Calculated properties

At the DFT (PBE) level, Ca$_2$BiNbO$_6$ in Pmm2 shows a calculated bandgap energy of 1.4 eV.